First-principles data

crystal  case  method  remark  Ni 2p3/2 BE (vs. E_F, one-point calibration to experiment) [eV]
clean (010)-oriented NiSi surface (Pnma convention, b shorter than a and c)  surface Ni atom (bonded to 5 Si, and to Ti of the adsorbate; 0.1 Å below the adsorbate-free surface's top heavy atom) beside reacted TiBr4 (split into Br3Ti (on Ni and Si) and Br (on Si)), coverage 0.89 per nm²  RPBE ΔSCF on r²SCAN+rVV10 geometries  its lab check passed, but had no case like this; the thin slab distorts; the surface is metastable, as it has a lower form; its calibration, in a metal, may not carry over; other products may be lower  853.39